[PBE] TaTi2VSi4 (#25), at 16 GPa: D(E) averaged from about 0.2 eV below to about 0.2 eV above EF = 0.551 states/eV per atom
[PBE+U] Na3Li5CrO6 (#185): maximum local spin moment = 1.990 μB
[PBE0] Pb4ZnSnTe6 (#164): calculated minimum direct band gap = 1.391 eV
[PET-OMat-S (machine-learned potential)] Ca3SiSe (#156): formation energy = -0.81 eV/atom
[PBEsol] GeSi7 (R3), -1% biaxial strain in the (0001) plane: cell parameter a = 9.317 angstrom, c-axis lattice parameter = 5.782 angstrom, D_calc = 3.086 g/cm^3, average nearest-neighbor distance ⟨dNN⟩ = 2.350 angstrom, d_min(Si–first shell) = 2.338 angstrom, longest center-to-vertex distance in the Si coordination polyhedron = 2.410 angstrom
[mBJ] HfSi3O8 (#21) (remark: doubtful): harmonic mean of the directional hole effective masses = 2.646 m0
[HSE06@PBE] ordered Mg0.5Zn0.5O (#160), under biaxial strain of +1.6% in the (0001) plane, other dimensions fixed: calculated Eg = 3.24 eV [measured: Mg0.5Zn0.5O (alloy): band gap 4.5 eV (film)]
[HSE06] HfGe3O8 (#71): calculated minimum direct band gap = 3.098 eV